Simulation summary

Q: What does DFT (LDA) give for wz-GaN with a cation-site Dy concentration of 8.33% (zero stress, one Ga44Dy4N48 SQS supercell, coherent switching path through the planar layered-hexagonal structure) (remark: the same calculation in r2SCAN+rVV10 missed its lab check; real films switch at far lower fields)?
A: The intrinsic coercive field from max. dE/dP along the path, forward switching is 36.2 MV/cm and the theoretical intrinsic coercivity from the steepest slope of the polarization-reversal path, backward is 36.3 MV/cm.

Task: estimate the DFT-PBEsol result for wurtzite Al0.67Sc0.33N:Zn (12.5% of cation sites) with compensating N vacancies (4.17% of N sites) (zero stress, one Al26Sc16Zn6N46 SQS supercell, coherent switching path through the planar layered-hexagonal structure) (remark: the same calculation in r2SCAN+rVV10 missed its lab check; real films switch at far lower fields).
Answer: intrinsic coercive field from max. dE/dP along the path, forward switching 9.5 MV/cm and theoretical intrinsic coercivity from the steepest slope of the polarization-reversal path, backward 3.4 MV/cm